{"formula": "Rh(C2H4)(a) → Rh(a) + C2H4(a) on the (211) face of rhodium", "xc": "rev-vdW-DF2", "remark": "the saddle is mainly another motion than the bond's breaking", "Rh-C distance in the transition state (breaking bond) [Å]": 3.67, "magnitude of the transition state's imaginary frequency (rigid slab) [cm-1]": 117, "net Bader charge on the adsorbate in the transition state [e]": -0.13, "zero-point correction to the forward barrier [eV]": -0.06}